Calculated properties

Task: estimate the transition-state theory on r²SCAN+rVV10 result for the reaction O-H* + Mo(PhEt)2 → O-Mo(PhEt)(PhEt·H)* (Mo(PhEt)2 = bis(ethylbenzene)molybdenum) on SiOCH model surface of methylated a-SiO2 (2.8 Si-CH3/nm², 1.4 OH/nm²) (1.45 nm² cell, gas at 10 Pa) (remark: this method missed its lab check on sticking probabilities; a lower path may exist; one patch of a glass that a learned potential made; the product can fall back, so it assumes a further step that takes 1 s; the saddle may be that of another motion; the slab may have a lower form).
Answer: common logarithm of the net per-site reaction rate in s⁻¹ at 150 °C, competition from other reactions ignored -10.0, common logarithm of the net per-site reaction rate in s⁻¹ at 250 °C, competition from other reactions ignored -11.0, common logarithm of the net per-site reaction rate in s⁻¹ at 350 °C, competition from other reactions ignored -11.7 and common logarithm of the net per-site reaction rate in s⁻¹ at 450 °C, competition from other reactions ignored -12.2

Q: What does HSE06 give for a Si dangling bond (backed by three Si, a centre of the Pb family) near the interface of SiO2/Si(110) (0.8 Å into the Si from interface 2) (remark: one site in one model; this method failed its lab check)?
A: The optical (vertical) transition level ε_opt(+1→0) above the valence band edge of Si is 0.38 eV, the E_relax after vertical transition (+1 → 0) is 0.22 eV, the optical (vertical) transition level ε_opt(0→+1) above the valence band edge of Si is -0.08 eV, the E_relax after vertical transition (0 → +1) is 0.24 eV and the ΔQ (+1/0) is 2.1 amu^½ Å.